Computed values

According to r²SCAN+U, Li2MgMn3O8 (space group R-3m) has a gain of the lowest order found, collinear or not, over the try's own of 0.0 meV per magnetic atom, a gain of a non-collinear order with the crystal held of 0.0 meV per magnetic atom, a gain of a non-collinear order over the lowest collinear one of 0.0 meV per magnetic atom, a gain of a non-coplanar order over the lowest flat or collinear one of 0.0 meV per magnetic atom, a lead of the lowest order, collinear or not, over parallel spins of 0.0 meV per magnetic atom and a magnetisation with spins free to turn of 0.00 T.
According to r2SCAN, KFeS2 (space group C2/c) has a gain of the lowest order found, collinear or not, over the try's own of 0.0 meV per magnetic atom, a gain of a non-collinear order with the crystal held of 0.0 meV per magnetic atom, a gain of a non-collinear order over the lowest collinear one of 0.0 meV per magnetic atom, a gain of a non-coplanar order over the lowest flat or collinear one of 0.0 meV per magnetic atom, a magnetisation with spins free to turn of 0.00 T and a net moment per magnetic atom with spins free to turn of 0.00 μB.
At the r²SCAN+U level, FeSc4Al3O12 (space group P-6m2) shows a gain of the lowest order found, collinear or not, over the try's own of 19.3 meV per magnetic atom, a gain of a non-collinear order with the crystal held of 22.6 meV per magnetic atom, an angle between the nearest spins that lie on no one line of 120 °, a gain of a non-collinear order over the lowest collinear one of 19.3 meV per magnetic atom, a gain of a non-coplanar order over the lowest flat or collinear one of 0.0 meV per magnetic atom and a lead of the lowest order, collinear or not, over parallel spins of 273 meV per magnetic atom.
At the r2SCAN level, Sr2Mn5As4F2 (space group P-4m2) shows a gain of the lowest order found, collinear or not, over the try's own of 3.9 meV per magnetic atom, a gain of a non-collinear order with the crystal held of 3.5 meV per magnetic atom, an angle between the nearest spins that lie on no one line of 171 °, a gain of a non-collinear order over the lowest collinear one of 3.9 meV per magnetic atom, a gain of a non-coplanar order over the lowest flat or collinear one of 0.0 meV per magnetic atom and a lead of the lowest order, collinear or not, over parallel spins of 435 meV per magnetic atom.
According to r²SCAN+U, Na2MnScO3F (space group P4/nmm) has a gain of the lowest order found, collinear or not, over the try's own of 0.0 meV per magnetic atom, a gain of a non-collinear order with the crystal held of 0.0 meV per magnetic atom, a gain of a non-collinear order over the lowest collinear one of 0.0 meV per magnetic atom, a gain of a non-coplanar order over the lowest flat or collinear one of 0.0 meV per magnetic atom, a lead of the lowest order, collinear or not, over parallel spins of 46 meV per magnetic atom and a magnetisation with spins free to turn of 0.00 T.
According to r²SCAN+U, Ag3FeSc3RhO9 (space group P3m1) has a gain of the lowest order found, collinear or not, over the try's own of 20.9 meV per magnetic atom, a gain of a non-collinear order with the crystal held of 23.2 meV per magnetic atom, a gain of a non-collinear order over the lowest collinear one of 20.2 meV per magnetic atom and a lead of the lowest order, collinear or not, over parallel spins of 289 meV per magnetic atom.
According to r2SCAN, CdZn2MnS4 (space group P3m1) has a gain of the lowest order found, collinear or not, over the try's own of 14.3 meV per magnetic atom, a gain of a non-collinear order with the crystal held of 12.9 meV per magnetic atom, an angle between the nearest spins that lie on no one line of 120 °, a gain of a non-collinear order over the lowest collinear one of 12.0 meV per magnetic atom, a gain of a non-coplanar order over the lowest flat or collinear one of 0.0 meV per magnetic atom and a lead of the lowest order, collinear or not, over parallel spins of 120 meV per magnetic atom.